compound	system	functional	remark	result
Cu2O(100) with 5.6 bridging OH per nm² (a model of copper's native oxide)	reaction O-H* + HfCl4 → O-HfCl3* + HCl at a full inhibitor layer of aniline (bound by aniline + OH* → C6H6N* + H2O; 4.2 per nm²), 1.43 nm² cell, gas at 10 Pa	transition-state theory on HSE06-D3(BJ)//r2SCAN+rVV10	not checked against measurements; with estimated vibrations	log10 of the rate constant of the reaction from the adsorbed state in s⁻¹ (250 °C) -4.5
amorphous SiO2 with 4.1×10¹⁴ OH/cm²	reaction O-H* + Ru(chd)(CO)3 → O-Ru(CO)3(chd·H)* (Ru(chd)(CO)3 = tricarbonyl(1,3-cyclohexadiene)ruthenium) at a full inhibitor layer of bis(dimethylamino)dimethylsilane (bound by SiMe2(NMe2)2 + H* → SiC4H12N* + C2H7N; 2.1 per nm²), 1.45 nm² supercell, gas pressure 10 Pa	transition-state theory on ωB97M-V//r2SCAN+rVV10	not checked against measurements; from a constrained structure, not a true saddle; one patch of a glass that a learned potential made; the slab has a lower form; with estimated vibrations	log10 of the rate constant of the reaction from the adsorbed state in s⁻¹ (250 °C) -29.9
amorphous Al2O3 with 7.2×10¹⁴ OH/cm²	reaction O-[C3H9Si]* + MoOF4 → O-MoOF3* + [C3H9Si]F at a full inhibitor layer of (dimethylamino)trimethylsilane (bound by SiMe3(NMe2) + H* → SiC3H9* + C2H7N; 2.7 per nm²), 1.11 nm² supercell, gas pressure 10 Pa	transition-state theory on HSE06-D3(BJ)//r2SCAN+rVV10	not checked against measurements; an unconfirmed saddle; one patch of a glass that a learned potential made; the slab has a lower form; with estimated vibrations	log10 of the rate constant of the reaction from the adsorbed state in s⁻¹ (400 °C) 3.3
amorphous InGaZnO4 with 6.9 OH per nm²	reaction O-[C3H9Si]* + Hf(NMe2)4 → O-Hf(NMe2)3* + [C3H9Si]NMe2 (Hf(NMe2)4 = tetrakis(dimethylamido)hafnium) at a full inhibitor layer of (dimethylamino)trimethylsilane (bound by SiMe3(NMe2) + H* → SiC3H9* + C2H7N; 3.4 per nm²), 1.16 nm² cell, gas at 10 Pa	transition-state theory on optB88-vdW//r2SCAN+rVV10	not checked against measurements; from a constrained structure, not a true saddle; one patch of a glass that a learned potential made; the slab has a lower form; with estimated vibrations	log10 of the rate constant of the reaction from the adsorbed state in s⁻¹ (250 °C) -16.7
Si(100)-(2×1) with two H per dimer, one on each dimer atom	reaction HfCp2Me2 → Hf(C5H5)2Me* + Me* (opening one of the surface's Si-Si bonds; HfCp2Me2 = bis(cyclopentadienyl)dimethylhafnium), 1.18 nm² supercell, gas pressure 10 Pa	transition-state theory on optB88-vdW//r2SCAN+rVV10	r2SCAN+rVV10 missed its lab check on sticking probabilities; a lower path may exist; with estimated vibrations	log10 of the rate constant of the reaction from the adsorbed state in s⁻¹ (250 °C) -9.2
clean TiN(100)	reaction [C4H9S]* + Ru(EtCp)2 → EtCp* + [C4H9S]Ru(EtCp) (Ru(EtCp)2 = bis(ethylcyclopentadienyl)ruthenium) at a full inhibitor layer of butanethiol (bound by BuSH → C4H9S* + ½ H2; 5.6 per nm²), less one molecule per cell,, 1.78 nm² supercell, gas pressure 10 Pa	transition-state theory on optB88-vdW//r2SCAN+rVV10	not checked against measurements; from a constrained structure, not a true saddle; the reference layer relaxed to a lower form; with estimated vibrations	log10 of the rate constant of the reaction from the adsorbed state in s⁻¹ (250 °C) -31.8
bare W(110) surface	reaction MoO2Cl2 → MoO2Cl2* (between the inhibitors) at a full inhibitor layer of pyridine (bound by pyridine → C5H4N* + ½ H2; 4.7 per nm²), less one molecule per cell,, 1.48 nm² supercell, gas pressure 10 Pa	transition-state theory on rev-vdW-DF2//r2SCAN+rVV10	not checked against measurements; from a constrained structure, not a true saddle; the inhibitors move aside, over an unknown barrier; the top may be a constrained point on the way into the layer; with estimated vibrations	log10 of the rate constant of the reaction from the adsorbed state in s⁻¹ (400 °C) 4.0
bare Ru(0001) surface	reaction [C6H15O3Si]* + MoO2Cl2 → Cl* + [C6H15O3Si]MoO2Cl* at a full inhibitor layer of trimethoxy(propyl)silane (bound by Si(nPr)(OMe)3 → SiC6H15O3* + ½ H2; 1.9 per nm²), 1.57 nm² supercell, gas pressure 10 Pa	transition-state theory on optB88-vdW//r2SCAN+rVV10	not checked against measurements; from a constrained structure, not a true saddle; the adsorbed precursor is ionized, so this holds only at about one per cell; the top may be a constrained point on the way into the layer; with estimated vibrations	log10 of the rate constant of the reaction from the adsorbed state in s⁻¹ (400 °C) 6.3
hydroxylated m-ZrO2(-111) slab carrying 4.5 bridging OH per nm²	reaction [C5H7O2]* + Ru(EtCp)2 → EtCp* + [C5H7O2]Ru(EtCp)* (Ru(EtCp)2 = bis(ethylcyclopentadienyl)ruthenium) at a full inhibitor layer of acetylacetone (enol) (bound by Hacac + OH* → C5H7O2* + H2O; 3.0 per nm²), 1.33 nm² supercell, gas pressure 10 Pa	transition-state theory on rev-vdW-DF2//r2SCAN+rVV10	not checked against measurements; from a constrained structure, not a true saddle; with estimated vibrations	log10 of the rate constant of the reaction from the adsorbed state in s⁻¹ (250 °C) -46.2
β-Si3N4(0001) with 6.0 OH and 6.0 NH per nm²	reaction O-[C4H12NSi]* + Ru(EtCp)2 → O-Ru(EtCp)* + [C4H12NSi]EtCp (Ru(EtCp)2 = bis(ethylcyclopentadienyl)ruthenium) at a full inhibitor layer of bis(dimethylamino)dimethylsilane (bound by SiMe2(NMe2)2 + H* → SiC4H12N* + C2H7N; 2.0 per nm²), less one molecule per cell,, 1.50 nm² cell, gas at 10 Pa	transition-state theory on HSE06-D3(BJ)//r2SCAN+rVV10	not checked against measurements; from a constrained structure, not a true saddle; the slab has a lower form; with estimated vibrations	log10 of the rate constant of the reaction from the adsorbed state in s⁻¹ (250 °C) -47.9
bare Cu(111) surface	reaction MoCp2H2 → MoH2(C5H5)* + C5H5* (MoCp2H2 = bis(cyclopentadienyl)dihydridomolybdenum), 0.88 nm² supercell, gas pressure 10 Pa	transition-state theory on optB88-vdW//r2SCAN+rVV10	r2SCAN+rVV10 missed its lab check on sticking probabilities; a higher saddle may lie on the way; the saddle covers only part of the step; with estimated vibrations	log10 of the rate constant of the reaction from the adsorbed state in s⁻¹ (250 °C) 2.3
amorphous HfO2 with 6.7×10¹⁴ OH/cm²	reaction O-H* + Hf(MeCp)2Me(OMe) → O-Hf(MeCp)2(OMe)* + CH4 (Hf(MeCp)2Me(OMe) = methoxo(methyl)bis(methylcyclopentadienyl)hafnium) at a full inhibitor layer of aniline (bound by aniline + OH* → C6H6N* + H2O; 4.2 per nm²), less one molecule per cell,, 1.19 nm² supercell, gas pressure 10 Pa	transition-state theory on ωB97M-V//r2SCAN+rVV10	not checked against measurements; a surface atom is drawn up, over an unknown barrier; an unconfirmed saddle; one patch of a glass that a learned potential made; with estimated vibrations	log10 of the rate constant of the reaction from the adsorbed state in s⁻¹ (250 °C) -14.2